Computed values

Crystal & Symmetry & System & Functional & Result \\
\hline
Hf5Pt3Si8 & Pm & - & r2SCAN meta-GGA & electronic density of states near the Fermi level (within about 0.4 eV) 0.337 states/eV per atom \\
monoclinic O$_{8}$V$_{3}$W & No. 12 & - & DFT (PBEsol) & V/N 10.1 A^3/atom \\
orthorhombic O$_{13}$Pb$_{4}$Sb$_{2}$Zr$_{2}$ & No. 44 & pressurized to 9 GPa & DFT (PBEsol) & m$_{h}$* (harmonic average over directions) 0.818 m_0 \\
orthorhombic Hf$_{3}$O$_{8}$Zr & No. 25 & - & PBE0@PBE & calculated electronic band gap 7.11 eV \\